Calculated properties

compound  case  method  remark  lower estimate of log10 of the relative uptake rate, Ru(0001) vs. SiO2, at T = 250 °C  lower estimate of log10 of the relative uptake rate, Ru(0001) vs. SiO2, at T = 350 °C  upper limit of log10 of the uptake rate on Ru(0001) over that on SiO2 at 250 °C  upper limit of log10 of the uptake rate on Ru(0001) over that on SiO2 at 350 °C
clean Ru(0001) vs. amorphous SiO2 with 4.1 OH/nm²  initial uptake of tricarbonyl(trimethylenemethane)ruthenium after the inhibitor pentanenitrile (100 Pa; a layer with a one-molecule gap in each cell wherever it stays), precursor partial pressure 10 Pa  transition-state theory on rev-vdW-DF2//r²SCAN+rVV10 (no better than guessing on published processes)  this method missed its lab check on sticking probabilities; first steps on ideal surfaces, not a film's selectivity; one patch of a glass that a learned potential made; the limits are for a further step that takes 1 s or no time; the reference surface relaxed to a lower form; the slab has a lower form; this approach missed its lab check on selectivity; uptake on Ru(0001) may be too high  7.9  7.5  10.3  11.6